Simulation summary

According to r²SCAN, the Al-S complex formed by replacing two Cu atoms with one Al and one S in Cu (copper) in No. 225 (108-site supercell, pair separation 4.42 Å, lattice-site separation 4.37 Å, 2 common host neighbors) has a relaxation volume difference ΔΩ<sub>rel</sub> (pair minus sum of isolated defects) of -0.1 Å³, a greatest distance moved by a host atom of 0.04 Å, a q<sub>Bader</sub>(Al) of 1.76 e, a minimum Al-Cu distance of 2.53 Å, an off-centre shift of aluminum relative to its lattice site of 0.02 Å and a q<sub>Bader</sub>(S) of -0.75 e.